Calculated properties

* Nb2FeB2(201) slab (P4/mbm): r2SCAN adsorption energy of H by r2SCAN -0.93 eV, adsorption energy of OH by r2SCAN -1.698 eV, adsorption energy of H less that of OH by r2SCAN 0.77 eV
* Li2BaS2 (P-3m1): r2SCAN magnetic moment 0.0 μB per atom
* HfTiN2 (R-3m): r2SCAN volume 11 Å³ per atom
* Zr2N (P-3m1), (0001) surface: the study of adsorption in HSE06 (starting from r2SCAN's structures) adsorption energy of H by HSE06 -1.43 eV, adsorption energy of Cl by HSE06 -2.91 eV, adsorption energy of H less that of Cl by HSE06 1.48 eV